{"compound": "Na2Li6Ti12B32I", "space_group": "R-3m", "method": "r2SCAN meta-GGA", "formation enthalpy [eV/atom]": -0.85}
{"compound": "Ca2Cs7H11", "space_group": "C2/m", "method": "r²SCAN+rVV10", "formation enthalpy [eV/atom]": -0.39}
{"compound": "Hf9Sc3AsTe23", "space_group": "P31m", "method": "r2SCAN meta-GGA", "formation enthalpy [eV/atom]": -1.00}
{"compound": "Ga2Pd6B", "space_group": "Fm-3m", "method": "DFT (PBEsol)", "formation enthalpy [eV/atom]": -0.48}